{"formula": "HfTi2V2N5", "sg": "No. 139", "case": "(110) surface plane, 4.2 Å slab", "xc": "r²SCAN+SOC", "near-Fermi-level density of states (DOS, window half-width ≈ 0.2 eV) [states/eV per atom]": 0.529}
{"formula": "CrNiN2", "sg": "No. 122", "xc": "r2SCAN meta-GGA", "remark": "doubtful", "near-Fermi-level density of states (DOS, window half-width ≈ 0.2 eV) [states/eV per atom]": 0.276, "largest atomic spin magnetic moment [μB]": 1.620}
{"formula": "SrCa2Pd2", "sg": "No. 127", "case": "(100) surface plane, 11.8 Å slab", "xc": "HSE06 hybrid DFT", "remark": "doubtful", "near-Fermi-level density of states (DOS, window half-width ≈ 0.2 eV) [states/eV per atom]": 0.327}
{"formula": "Co6Pd", "sg": "I4/mmm", "case": "(100) surface, 5.1 Å film", "xc": "DFT (PBEsol)", "remark": "doubtful: the cells may differ in a second way, such as a distortion that only some of them made, so their differences needn't come from the stated change", "near-Fermi-level density of states (DOS, window half-width ≈ 0.2 eV) [states/eV per atom]": 1.153, "DOS spin polarization near EF [%]": -71.39}